Calculated properties

Formula & Space group & System & experiment & Method & Remark & Result \\
\hline
CoPtSi & F-43m, No. 216 & (110) surface, 7.7 Å thin film & - & PBEsol & - & nearest-neighbor distance averaged over all atoms 2.341 Å; film thickness (nucleus to nucleus) 5.839 Å; minimum interatomic distance 2.321 Å \\
VMo2 & Cmcm & neutral V vacancy, 36-atom cell & - & PBEsol & - & DOS within ~0.4 eV of EF 0.688 states/eV per atom \\
FeMoO4Cl & P4/nmm, No. 129 & 2D slab, 2 ML & - & rev-vdW-DF2 & not the ground state & IP 7.67 eV \\
SrSiS3 & Pm-3m, No. 221 & - & - & SevenNet-l3i5 (machine-learned potential) & - & polycrystalline longitudinal sound velocity 5.777 km s⁻¹; polycrystalline shear wave velocity 3.289 km s⁻¹; ΘD (elastic) 395.8 K \\
ScRhAu2 & P4/mmm, No. 123 & substitutional zirconium on the scandium site, substituted fraction x = 1/8 & - & LDA & - & DOS within ~0.4 eV of EF 0.261 states/eV per atom \\
Y2PdAs2 & P63mc, No. 186 & substitutional nickel on the palladium site, substituted fraction x = 1/8 & - & r²SCAN+rVV10 & - & substitution energy 0.33 eV \\
InSbSe3 & Cmc21, No. 36 & - & InSbSe3 (α, orthorhombic): band gap = 1.1 eV & HISS & - & theoretical bandgap 0.91 eV \\
Au2CuSn4 & C2/m, No. 12 & - & - & r2SCAN & - & minimum interatomic distance 2.679 Å \\
Cu4In3GaO8 & P2/m, No. 10 & neutral oxygen vacancy (site 2 of 4), 32-atom supercell, referenced to the pure elements & - & LDA & doubtful: it includes the strain energy of another functional's geometry & defect formation energy 4.16 eV \\
Fe2MnGeN & I4/mcm, No. 140 & (100) surface, 7.7 Å thin film & - & MACE-MPA-0 (machine-learned potential) & not the ground state & surface formation energy 1.33 J m-2 \\
PdNi4Cu4 & I4/mmm, No. 139 & - & - & PBEsol & - & DOS within ~0.2 eV of EF 1.194 states/eV per atom; DOS spin polarization near EF -48.49 %; largest local spin magnetic moment μ_spin 0.310 Bohr magnetons \\
La2Rh4ZnGe3 & C222 & As substituting for Ge (4-fold site), 1 in 9 & - & rev-vdW-DF2 & doubtful: it includes the strain energy of another functional's geometry & substitution energy -0.39 eV \\
MgCdSe2 & Cm, No. 8 & - & - & r²SCAN+rVV10 & - & volume 27.2 Å^3/atom \\
Cu4AuSn & C2, No. 5 & - & - & PET-OMAD-S (machine-learned potential) & - & compression modulus 133 GPa \\
TiAl3 & C2/m & Zr substituting for Ti, 1 in 9 & - & MS-B86bl & - & DOS within ~0.4 eV of EF 0.511 states/eV per atom \\
scheelite-type BaWO4 & I41/a, No. 88 & substitutional selenium on the oxygen site, 3.12% Se-doped & - & DD-RSH-CAM+SOC & - & theoretical widest gap in the density of states around EF 5.731 eV; theoretical energy gap between occupied and unoccupied states 5.731 eV \\
Cr4AuGeC2 & P-6m2 & Sb substituting for Cr (site 2 of 2), 1 in 16 & - & r2SCAN & doubtful & DOS spin polarization near EF 14.72 %; largest local spin magnetic moment μ_spin 2.679 Bohr magnetons \\
SrGeV2O8 & C2/m & (100) surface, 8.4 Å film & - & PET-OMAD-S (machine-learned potential) & - & surface formation energy 1.74 J m-2 \\
Sr3Pt4Zn4 & I-42m & neutral Pt interstitial, 33-atom cell & - & PBEsol & - & DOS within ~0.4 eV of EF 0.342 states/eV per atom \\
MgPt4Pd4 & I4/mmm, No. 139 & - & - & MACE-MPA-0 (machine-learned potential) & - & compression modulus 177 GPa \\
LiAgHgSnS3Te & P1, No. 1 & - & - & HSE06 & doubtful & direction-averaged hole mass mh (harmonic mean) 0.794 mₑ \\
keatite (SiO2) & P43212, No. 96 & substitutional arsenic on the silicon site (site 1 of 2), substituted fraction x = 1/12 & undoped SiO2 (amorphous, fused silica): band gap = 8.9 eV & HSE06 & - & theoretical widest gap in the density of states around EF 2.981 eV; theoretical energy gap between occupied and unoccupied states 2.448 eV; net spin magnetization integrated over the cell 1 Bohr magnetons; largest local spin magnetic moment μ_spin 0.227 Bohr magnetons \\
MgScZn3 & P21/m, No. 11 & neutral zinc vacancy (9-fold site), 40-atom supercell, referenced to the pure elements & - & r²SCAN+D3(BJ) & doubtful: it includes the strain energy of another functional's geometry & defect formation energy 1.26 eV \\
Ba2ZnIn & Fm-3m, No. 225 & (110) surface, 11.6 Å thin film & - & r²SCAN+SOC & - & surface formation energy 0.45 J m-2 \\